First-principles data

alpha-As2Te3, Sn substituting for As, on the 4i site with 6 Te neighbours at a mean 2.87 Å
functional: DD-RSH-CAM
minimum Sn–Te interatomic distance in charge state +1: 2.87 Å
Sn off-site displacement, q = +1: 0.13 Å
minimum Sn–Te interatomic distance in charge state 0: 2.93 Å
Sn off-site displacement, q = 0: 0.01 Å
minimum Sn–Te interatomic distance in charge state -1: 2.98 Å
Sn off-site displacement, q = -1: 0.10 Å